Computed values

At the r2SCAN+SOC level, the (110) surface of TiAuAl (F-43m) (12.8 Å film) shows a work function of 4.18 eV. At the PBEsol level, a (100) film of FeRh2Ge (about 8 Å thick (on the ordered crystal's own axes), with Mn for the outermost Fe) shows a mean distance to the nearest neighbour of 2.549 Å, a height between the outermost atoms of 6.158 Å and a distance from a replaced site to the nearest atom of the rest of the film of 2.691 Å. According to vdW-DF-cx, A15 Cr3Rh (Pm-3n) has a density of states within about 0.4 eV of the Fermi level of 1.422 states/eV per atom. According to r2SCAN+D3(BJ)-ATM+SOC, neutral As_Sb (site 2 of 2) in trigonal Al4As3Sb (P3m1) (64 atoms per supercell, pure elements as reference) (remark: doubtful: it includes the strain energy of another functional's geometry) has a defect formation energy of -0.90 eV. According to PBEsol, Al_Zn in hexagonal Zr5ZnSn3 (P63/mcm) (1 of 4 replaced) has a substitution energy of -0.18 eV. According to vdW-DF-C09, neutral Na_Ga in tetragonal Na3GaI4 (I4/mmm) (32-atom supercell) has a calculated widest gap near the Fermi level of 2.208 eV and a calculated gap between filled and empty levels of 2.208 eV. At the PBEsol level, tetragonal Ni4S (P-421c) shows an elastic constant C33 of 292.4 GPa, an elastic constant C44 of 70.37 GPa, a Poisson's ratio (Hill average) of 0.344, a longitudinal speed of sound in a polycrystal of 6.032 km/s, a transverse speed of sound in a polycrystal of 2.944 km/s and an elastic Debye temperature of 446.3 K. At the r2SCAN level, HfNbCS (P-6m2) shows a bulk modulus of 194 GPa. At the SevenNet-l3i5 (machine-learned potential) level, orthorhombic SrGaP (Pnma) shows a shear modulus (Hill average) of 20.74 GPa, a Young's modulus (Hill average) of 54.05 GPa, a Poisson's ratio (Hill average) of 0.303, a longitudinal speed of sound in a polycrystal of 4.162 km/s, a transverse speed of sound in a polycrystal of 2.211 km/s and an elastic Debye temperature of 253.0 K. At the r2SCAN level, tetragonal Ti4CoGe3 (101) (I4/mcm) (film thickness 6.6 Å) shows a density of states within about 0.2 eV of the Fermi level of 0.987 states/eV per atom. According to r2SCAN+D3(BJ), a sheet of rhombohedral Sc2Se3 (R-3m) (2-layer slab) has a cleavage energy of 0.34 J/m². According to HSE06, a neutral Ga interstitial in BaAuZn2Ga (I4mm) (25-atom cell) has a density of states within about 0.4 eV of the Fermi level of 0.347 states/eV per atom.